## ThTcGaH2 (Cmcm), (001) surface
r2SCAN meta-GGA results
work function: 2.56 eV

## YSbI6 (R3)
an optimally tuned hybrid with spin-orbit coupling results
calculated band gap: 3.48 eV

## trigonal GaTeBr (P3m1, #156)
r2SCAN+D4 results
shear modulus: 12 GPa
Young's modulus: 30 GPa

## orthorhombic ScNbSi (Pnma, #62)
DFT (PBEsol) results
energy of formation: -0.64 eV per atom

## orthorhombic BaLaAg10 (Pmmm, #47)
r2SCAN meta-GGA results
density: 8.54 g/cm³
energy above competing phases: 21 meV/atom
cohesive energy: 3.05 eV/atom
states at Fermi level: 0.47 per eV per atom

## monoclinic Ag11Cr6O24 (C2/m, #12)
r2SCAN+U results
volume: 13.1 Å³ per atom

## Zr2CuZn2Al (C2/m)
DFT (PBEsol) results
volume: 16.0 Å³ per atom

## orthorhombic Ta3AlC (130) (Cmcm, #63)
r2SCAN meta-GGA results
adsorption energy of F by r2SCAN: -1.95 eV